{"formula": "Ca2Ir2In3Al", "sg": "Cm", "xc": "r²SCAN", "mean Bader charge (Ca) [e]": 1.38, "mean Bader charge (Ir) [e]": -2.18, "mean Bader charge (In) [e]": 0.06, "mean Bader charge (Al) [e]": 1.42}
{"formula": "monoclinic C11H15NO2", "sg": "P21", "xc": "r2SCAN+rVV10", "bulk over shear modulus": 2.45, "longitudinal sound speed [km/s]": 4.02, "transverse sound speed [km/s]": 2.07, "mean sound speed [km/s]": 2.32, "Debye temperature [K]": 342, "minimum lattice thermal conductivity [W/(m K)]": 1.1}
{"formula": "monoclinic C12H10Br2FeN2O6", "sg": "P21/c", "xc": "r2SCAN+rVV10", "site moments (Fe) [μB]": 3.55}
{"formula": "hexagonal Laves phase Fe2Ta", "xc": "r²SCAN", "formation energy [eV per atom]": -0.1, "lab value": "formation enthalpy -57.8 kJ/mol"}
{"formula": "monoclinic Sn2SBrCl", "sg": "P2/c", "xc": "r2SCAN+rVV10", "distance to the next valence band [eV]": 1.25}
{"formula": "monoclinic RuLaO4F", "sg": "C2/m", "xc": "r2SCAN shifted to the HSE06 gap", "refractive index at long wavelengths": 1.95, "electronic permittivity": 3.81, "refractive index at 589 nm": 2.05, "birefringence at long wavelengths": 0.167, "birefringence at 589 nm": 0.211, "onset of direct absorption at 1 per μm [eV]": 2.54}
{"formula": "triclinic C16H13N3O5S", "sg": "P-1", "xc": "r²SCAN", "r2SCAN gap without the coupling [eV]": 2.37}
{"formula": "monoclinic Zn3Ni2Zr2", "sg": "C2/m", "xc": "r²SCAN", "elastic constant (C11) [GPa]": 202, "elastic constant (C12) [GPa]": 108, "elastic constant (C13) [GPa]": 96.5, "elastic constant (C22) [GPa]": 203, "elastic constant (C23) [GPa]": 109, "elastic constant (C33) [GPa]": 199}
{"formula": "orthorhombic WBa3O5Br2", "sg": "Cmcm", "xc": "r²SCAN", "volume [Å³ per atom]": 22}
{"formula": "orthorhombic Ga2Ni2Mg3", "sg": "Pbcm", "xc": "r²SCAN", "mean Bader charge (Mg) [e]": 1.55, "mean Bader charge (Ni) [e]": -1.36, "mean Bader charge (Ga) [e]": -0.97}
{"formula": "trigonal OsHo2Ba3O9", "sg": "P-3m1", "xc": "r²SCAN", "site moments without 4f moments (Os) [μB]": 0.90}
{"formula": "Mg14NiCrO16", "sg": "Pmmm", "xc": "r²SCAN", "Neel temperature [K]": 141, "mean field temperature [K]": 389, "Curie Weiss temperature [K]": -163, "magnon bandwidth [meV]": 156, "fastest magnon speed [km/s]": 10}